Formula, Case, Functional, Remark, Result
adsorbed Ir(cyclo[CCH2CH2CHCHCH2CH2CH])Cp on the Ir(100) slab, -, rev-vdW-DF2, "this method missed its lab check; an adsorbate's ring lies on the surface, and has nearly left its metal", formation energy referenced to solid Ir and gas-phase CH4 and H2 9.85 eV
B on Si's site near the interface of pseudomorphic Si0.75Ge0.25 on Si(001), "2.1 Å into the Si0.75Ge0.25 from interface 1, at a site bonded to 4 Si, Fermi level at the VBM of Si0.75Ge0.25, against α-rhombohedral B and Si", hybrid DFT (HSE06), one site in one model; not checked against measurements, formation energy (q = -1) 1.00 eV
interstitial O in amorphous In-Ga-Zn oxide (In:Ga:Zn = 10:1:1), "at a site where it rests at charge 0 as a peroxide ion, with O bonded to In at 2.17 Å, In at 2.21 Å, and O bonded to In at 2.16 Å, In at 2.24 Å, Fermi level at the conduction band minimum, against ½O2", HSE06 (relaxed in HSE06), "a learned potential made the glass; not checked against measurements, and a related check on crystals missed; one site in one model; includes a lasting rearrangement of the glass", "defect formation energy, q = 0 0.48 eV"
BH2 adsorbate on Rh(100), -, optB88-vdW//rev-vdW-DF2, the same calculation in rev-vdW-DF2 missed its lab check, formation energy relative to BH3(g) and H2(g) -2.46 eV
Si vacancy close to the SiO2/strained Si0.75Ge0.25(110) interface (in-plane lattice constant of Si), "0.8 Å from interface 1 on the Si0.75Ge0.25 side, 1×O + 3×Si neighbours, εF at the Si0.75Ge0.25 VBM, vs. Si", HISS, one site in one model; includes a wider rearrangement of the stack; not checked against measurements, formation energy (q = +1) 2.30 eV; formation energy (q = -1) 3.21 eV; formation energy (q = -2) 4.79 eV
Hf(CH2)(CH3)Cp2 adsorbed on Hf/N-terminated HfN(100), -, RPBE//rev-vdW-DF2, the same calculation in rev-vdW-DF2 missed its lab check, formation energy referenced to solid Hf and gas-phase CH4 and H2 12.85 eV
atomic H adsorbed on Si-terminated CoSi2(111) precovered with 3.4 (EtCp) per nm², slab cell with a surface area of 1.49 nm², RPBE//rev-vdW-DF2, the same calculation in rev-vdW-DF2 missed its lab check on clean surfaces; the layer has a lower arrangement that the search missed, E_f [reference species: H2(g)] -0.37 eV
interstitial O near the interface of Hf0.5Zr0.5O2/SiO2 on Si(001), "1.9 Å into the amorphous Hf0.5Zr0.5O2 from interface 3, the second interface of SiO2 with Hf0.5Zr0.5O2, bonded to 1 Hf + 1 O + 1 Zr at charge 0, bonded to 1 Hf + 1 Zr at charge -2, Fermi level at the VBM of Si, against O2 molecules", HISS, one site in one model; includes a wider rearrangement of the stack; the defect moves or rebonds away from this site; not converged with the cell's size; its depth differs with its charge; not checked against measurements, formation energy (q = -2) -2.34 eV
W_Hf substitutional defect near the interface of amorphous HfO2 on 1L WS2, "2.2 Å into the amorphous HfO2 from interface 1, at a site bonded to 7 O, Fermi level at the VBM of monolayer WS2, against bcc W and hcp Hf", r2SCAN+rVV10, one site in one model; not converged with the cell's size; its depth differs with its charge; not checked against measurements, formation energy (q = +2) 2.53 eV; formation energy (q = +1) 4.10 eV
O interstitial near the Al2SiO5/GaN(0001) interface, "4.6 Å into the amorphous Al2SiO5 from interface 2, the N face, (000-1), of GaN against Al2SiO5, bonded to 2 Al + 1 O at charge 0, bonded to 2 Al at charge -2, Fermi level at the VBM of GaN, against O2 molecules", HISS, one site in one model; its depth differs with its charge; not checked against measurements, formation energy (q = -1) 2.77 eV
SiH3SiHSiH3 on Si/Ti-terminated Ti5Si3(0001), -, rev-vdW-DF2, this method missed its lab check; the program warned about an electronic state, formation energy relative to SiH4(g) and H2(g) -2.82 eV
Al(C2H5)3Cl adsorbed on Al-terminated D023-ZrAl3(110), -, r2SCAN+rVV10//rev-vdW-DF2, the same calculation in rev-vdW-DF2 missed its lab check, "E_form using solid Al and CH4, HCl and H2 gases as references 2.01 eV"
silicon vacancy (V_Si) in the vicinity of the Si(001)-Si4O5N2 interface, "0.6 Å into the Si from interface 2, at a site bonded to 2 O + 2 Si, Fermi level at the VBM of Si, against Si", DFT (r2SCAN), one site in one model; includes a wider rearrangement of the stack; its rebonding leaves an atom further out short of a bond; not checked against measurements, formation energy (q = +2) 3.92 eV
interstitial carbon near the interfaces of SiO2 with the two polar faces of 4H-SiC (model 3), "1.3 Å into the amorphous SiO2 from interface 1, the Si face, (0001), of 4H-SiC against SiO2, bonded to 1 O + 1 Si at charge +2, bonded to 1 O + 2 Si at charge -2, Fermi level at the VBM of 4H-SiC, against graphite", DFT (r2SCAN), one site in one model; includes a wider rearrangement of the stack; not checked against measurements, formation energy (q = +2) 4.16 eV; formation energy (q = +1) 3.54 eV; formation energy (q = 0) 3.60 eV; formation energy (q = -1) 6.05 eV; formation energy (q = -2) 8.99 eV
V_Ga near the interface of pseudomorphic Al0.5Ga0.5N on GaN(0001), "1.6 Å into the GaN from interface 2, the N face, (000-1), of GaN against Al0.5Ga0.5N, at a site bonded to 4 N, Fermi level at the VBM of GaN, against α-Ga", HISS, one site in one model; the defect moves or rebonds away from this site; not converged with the cell's size; a hybrid's energy for a metal is a doubtful reference; not checked against measurements, formation energy (q = +3) 4.95 eV
S_O substitutional defect near the interface of amorphous HfO2 on 1L MoS2, "1.4 Å into the amorphous HfO2 from interface 2, at a site bonded to 4 Hf, Fermi level at the VBM of monolayer MoS2, against orthorhombic S8 and O2 molecules", r2SCAN+rVV10, one site in one model; includes a wider rearrangement of the stack; not converged with the cell's size; not checked against measurements, formation energy (q = +2) 1.95 eV